Calculated properties

Formula & Space group & Method & Median energy of the optical transitions [eV] \\
\hline
Hg$_{2}$Zn$_{2}$BeTe$_{5}$ & Pm & LC-ωPBE & 9.695 \\